DFT results

crystal & system & theory & remark & transition level above valence band of amorphous InGaZnO4 (+1/0) [eV] \\
\hline
V_O–N complex near the a-SiO$_2$/a-InGaZnO$_4$ interface, model 2 & 5.7 Å from interface 1 on the amorphous SiO$_2$ side & TASK & one site in one model; one charge is only metastable; the same calculation in HSE06 missed its lab check & -0.39 \\